Calculated properties

Formula  Symmetry  Case  Functional  Remark  Result
Ca3CuIrO6  C2/c, #15  -  r2SCAN  -  electric field gradient Vzz at Ir -27.1 ×10²¹ V/m²; Ir quadrupolar asymmetry parameter ηQ 0.50
Zn3Se2S  Cc, #9  selenium self-interstitial, under the most favorable growth conditions for the defect  r2SCAN with HSE06 band edges  -  defect formation energy of the +2 charge state for EF at the valence band edge 1.88 eV; defect formation energy of the +1 charge state for EF at the valence band edge 2.00 eV; defect formation energy of the 0 charge state for EF at the valence band edge 2.54 eV; defect formation energy of the -2 charge state for EF at the valence band edge 7.93 eV
K2HgMnCl6  P-1, #2  -  r2SCAN+U+rVV10  -  abs(CQ) for Hg 81.6 MHz; highest-frequency Hg NQR line 41.4 MHz
I-42d MgGeP2(001) on I-42d ZnGeAs2(100)  -  -  r2SCAN+rVV10  not checked against measurements  VBM of MgGeP2 relative to ZnGeAs2 -0.63 eV; CBM of MgGeP2 relative to ZnGeAs2 0.46 eV
cubic CsPbF3 (100)/tetragonal Ca4Sb2O (001)  -  -  r2SCAN+rVV10 with HSE06 band edges  this method missed its lab check  CBM of CsPbF3 relative to Ca4Sb2O -1.44 eV
MgCoZn2  I4/mmm, #139  -  r2SCAN with spin–orbit coupling  -  anisotropy constant K -0.080 MJ/m³; magneto-crystalline anisotropy energy E_MCA -0.028 meV per magnetic atom
Zr6FeSb2  P-62m, #189  -  r2SCAN with spin–orbit coupling  -  anisotropy constant K 0.061 MJ/m³; magneto-crystalline anisotropy energy E_MCA 0.073 meV per magnetic atom
MnSi on Si (110), with interfacial Al  -  -  r2SCAN  -  interface energy per unit area 1.43 J m-2
V2CSe2  R-3m, #166  -  r2SCAN with spin–orbit coupling  -  anisotropy constant K 0.055 MJ/m³; magneto-crystalline anisotropy energy E_MCA 0.013 meV per magnetic atom
cubic ScAl3 (110)/cubic Sc4C3 (110)  -  -  r2SCAN+rVV10  -  interface dipole 0.85 eV
NaCuC2  P4/mmm, #123  temp. 300 K  r2SCAN  -  ω at 50% κph accumulation 151 cm⁻¹
SrLaPt2  P4/mmm, #123  -  r2SCAN  -  Pt quadrupolar asymmetry parameter ηQ 0.00
Gd1.25La0.75Sn2O7  Fd-3m, #227  disordered solid solution  r2SCAN  -  mixing enthalpy ΔH_mix 1.2 meV/atom; interaction parameter Ω 0.027 eV per shared site; net spin magnetic moment per atom 0.00 μB/atom
P4mm BaTiO3(100) on C2/m BiS2(10-1)  -  -  r2SCAN+rVV10 with HSE06 band edges  this method missed its lab check  CBM of BaTiO3 relative to BiS2 0.24 eV
Ho on AlGaSb2 (110)  -  -  r2SCAN with HSE06 band edges  this method failed a lab check: a barrier's change between two contacts on one III–V crystal; this method failed a lab check: a barrier's change between two nitrides or other such compounds on Si or Ge; 4f levels left out  Schottky barrier to the conduction band 0.25 eV; Schottky barrier to the valence band 0.59 eV
melt-quenched amorphous Te-Sb-Se (22 at.% Sb and 13 at.% Se, balance Te)  -  -  r2SCAN+rVV10  -  ΔEf 0.025 eV per atom